Simulation summary

## NaSbO2 [C2/c]
HSE06 results
computed band gap: 2.33 eV

## RhGa₂ [Pnma]
r²SCAN results
distance between the nearest rhodium and gallium atoms: 2.53 Å

## SrMo6Se8 [R-3]
r²SCAN results
ΔEf: -0.85 eV/atom

## Fr₄ZnAs₂ [R3̄m]
HSE06 results
computed Eg^dir: 1.24 eV
computed fundamental gap including spin–orbit effects: 0.87 eV
computed SOC-corrected minimum direct gap: 1.12 eV

## BiZnInS₄ [Imma]
r²SCAN results
pressure derivative of the band gap: 18.3 meV/GPa
computed ∂Eg/∂(ln V): -1.29 eV
computed change in the smallest direct energy gap per unit volumetric strain: -3.30 eV
bulk modulus under hydrostatic loading: 70.3 GPa

## MgCd₂RuO₆ [P2₁/c]
r²SCAN results
ρλ along the worst axis: 44.9 ×10⁻¹⁶ Ω m²
charge-current spin polarization Pj: 100 %

## Y4SnSeS2 [P2/m]
r²SCAN results
imaginary part of the interband dielectric function at 3 eV: 7.9
imaginary part of the interband dielectric function at 5 eV: 5.7

## YMnSn₂ [Pbam]
r²SCAN results
mean atoms-in-molecules (AIM) charge on Y: 1.56 e
mean atoms-in-molecules (AIM) charge on Mn: 0.37 e
mean atoms-in-molecules (AIM) charge on Sn: -0.97 e